Calculated properties

## (La, Al) co-doped Ruddlesden-Popper Sr₂TiO₄ (1 La on Sr sites and 1 Al on Ti sites per 4 formula units), lowest arrangement found, stress-free, space group Pmm2, the ideal Ruddlesden-Popper cell's axes a ≤ b
DFT-PBEsol results
remark: not checked against measurements
unit cell parameter a: 3.839 Å
lattice parameter b: 3.839 Å
lattice parameter c: 12.492 Å
V/Z: 92.06 Å³
average M–X–M angle between connected octahedra: 177.0 degrees
max(abs(α − 90°), abs(β − 90°), abs(γ − 90°)): 0.1 degrees

## amorphous indium gallium oxide (1:5 In:Ga) with one O replaced by N, O site with initial bond lengths O–Ga 1.91, 2.06, 2.07 Å and O–In 2.33 Å, Fermi level at the CBM, chemical potentials from ½N₂ and ½O₂
DFT (r2SCAN) results
remark: a learned potential made the glass; not checked against measurements, and a related check on crystals missed; one site in one model
ΔEf (charge +1): 6.20 eV
ΔEf (charge -1): 3.33 eV

## Na–Mn pair (neutral atoms, isolated), lowest-energy state found, zero impact parameter, as a function of c.m. collision energy
scalar-relativistic PBE0 results
remark: not checked against measurements
minimum interatomic separation R_min in a collision at 1 eV: 2.230 Å
minimum interatomic separation R_min in a collision at 3 eV: 1.820 Å
minimum interatomic separation R_min in a collision at 10 eV: 1.432 Å
minimum interatomic separation R_min in a collision at 30 eV: 1.147 Å
minimum interatomic separation R_min in a collision at 100 eV: 0.861 Å
minimum interatomic separation R_min in a collision at 300 eV: 0.611 Å

## wurtzite Al₀.₈₃Sc₀.₁₇N containing 2.08 at.% lutetium relative to total cations, zero stress, single Al₃₉Sc₈LuN₄₈ SQS, monodomain state
DFT (LDA) results
remark: not checked against measurements
elastic stiffness constant C11: 337 GPa
elastic stiffness constant C12: 150 GPa
elastic stiffness constant C13: 132 GPa
elastic stiffness constant C33: 264 GPa
elastic stiffness constant C44: 101 GPa